Calculated properties

## LiTi<sub>6</sub>N<sub>8</sub> (#225)
r2SCAN results
theoretical density: 4.70 g/cc
energy above the convex hull of competing phases: 183 meV/atom
atomisation energy per atom: 6.08 eV per atom
DOS(E<sub>F</sub>): 0.24 per eV per atom

## Ni<sub>3</sub>Zr<sub>4</sub>S<sub>8</sub> (#156)
r2SCAN results
theoretical density: 4.87 g/cc
energy above the convex hull of competing phases: -1 meV/atom
atomisation energy per atom: 5.49 eV per atom

## HgZnGeS<sub>4</sub> (#82)
r2SCAN+rVV10 results
theoretical density: 5.04 g/cc
atomisation energy per atom: 3.18 eV per atom

## DyNbB<sub>4</sub> (#191)
PBEsol results
theoretical density: 8.12 g/cc
DOS(E<sub>F</sub>): 0.15 per eV per atom

## MgIrH<sub>2</sub> (#123)
PBEsol results
theoretical density: 9.78 g/cc
energy above the convex hull of competing phases: 133 meV/atom
DOS(E<sub>F</sub>): 0.15 per eV per atom

## CsTl3Sn4S6 (P21)
r2SCAN+rVV10 results
theoretical density: 5.75 g/cc
energy above the convex hull of competing phases: 12 meV/atom
atomisation energy per atom: 3.47 eV per atom

## Ba<sub>3</sub>HfTa<sub>2</sub>Se<sub>9</sub> (#194)
r2SCAN+U results
theoretical density: 6.69 g/cc
energy above the convex hull of competing phases: 57 meV/atom

## La5W2O12 (C2/m)
r2SCAN+U results
theoretical density: 7.13 g/cc
energy above the convex hull of competing phases: 29 meV/atom

## MgBe2B2 (P-3m1)
r2SCAN+rVV10 results
theoretical density: 2.02 g/cc
energy above the convex hull of competing phases: 600 meV/atom
atomisation energy per atom: 3.95 eV per atom
DOS(E<sub>F</sub>): 0.31 per eV per atom

## V<sub>2</sub>WC<sub>3</sub> (#194)
r2SCAN results
theoretical density: 9.35 g/cc
energy above the convex hull of competing phases: 40 meV/atom
atomisation energy per atom: 7.12 eV per atom
DOS(E<sub>F</sub>): 0.24 per eV per atom

## LiPd<sub>2</sub>Al<sub>4</sub> (#166)
PBEsol results
theoretical density: 5.12 g/cc
DOS(E<sub>F</sub>): 0.31 per eV per atom

## cubic hafnium(IV) nitride (#220)
r2SCAN results
theoretical density: 13.09 g/cc
energy above the convex hull of competing phases: 79 meV/atom
atomisation energy per atom: 7.30 eV per atom
experimental value: density = 13.06 g/cm³ (cubic (c-Hf3N4))